DFT results

crystal, space group, system, theory, remark, result, observed
Hf3AlC, Cmcm, -, GGA-PBEsol, -, formation energy -0.62 eV/atom, -
K₃InSb₂(141), Ibam, -, r2SCAN+rVV10, -, surface energy 0.33 J/m2, -
In₃₁HfTe₁₆S₃₂, P1, -, r2SCAN+rVV10, the magnetic order is undecided, magnetic moment 0.01 μB/atom, -
Cs₃Sr₂Br₇, I4/mmm, -, HSE, -, calculated least direct gap 5.49 eV, -
La₃Pd₂Al₉, Immm, -, r²SCAN, -, volume 20.4 Å³/atom, -
Mn₂Ru₄GaGe, R3̄m, -, r²SCAN, -, bulk modulus 231 GPa, -
CoTiAs₂O₆(110), C2/c, on: cation, r2SCAN+U, -, adsorption energy of CO on a metal or metalloid ion -0.72 eV; adsorption energy of H2O on a metal or metalloid ion -1.14 eV; adsorption energy of CO on a metal or metalloid ion less that of H2O 0.43 eV, -
magnesium orthovanadate (Mg₃V₂O₈), R3̄m, -, HSE, -, calculated band gap 4.98 eV, "Mg3V2O8 (Cmce): optical gap 3.85 eV (fundamental absorption boundary, optical absorption)"